First-principles data

cementite-type Cr3C was studied in r²SCAN+rVV10, where its E_form equals 0.07 eV/atom.
SiTe (silicon monotelluride) [No. 36] (-0.75% [001] uniaxial strain) was studied in rev-vdW-DF2, where its energy difference ΔE with respect to the unstrained lattice equals 0.573 meV/atom and its axial stress under uniaxial loading (tensile positive) equals -0.688 GPa.